According to r2SCAN ΔSCF on r2SCAN+rVV10 geometries, an Al atom (in AlHO; bonded to O, and to 3 O of the surface) of the adsorbed product of the step (O)2AlMe* + H2O → (O)2Al(OH)* + CH4 (earlier: AlMe3 monomer binds at O-H and loses Me as CH4, then the grafted group loses Me as CH4 to another O-H) on hydroxylated α-Al2O3(0001), with 15.3 bridging OH per nm² (coverage 0.73 per nm²) (remark: its lab check passed, but had no case like this; its calibration, in a metal, may not carry over; the product may have lower forms) has an Al 2p3/2 core ionization energy (relative to the vacuum level of the surface with no adsorbate, calibrated using one experimental peak) of 77.79 eV.